Calculated properties

Compound; Case; Functional; Remark; Separation of the closest Sr–V_O pair [Å]
free-standing ZrO2 slab (parent phase: monoclinic P21/c, orientation: (-111), cation layers: 6); bare, doped with 1 Sr for Zr and 1 O vacancy per 44 Å² cell, dopants in the second cation layer; r²SCAN+rVV10; "not checked against measurements; includes a move of the O vacancy to the surface"; 4.99